Calculated properties

PBEsol gives CeRuPO (space group P4/nmm, tetragonal) (pressure: 10 GPa) a mean atomic volume of 15 A^3/atom.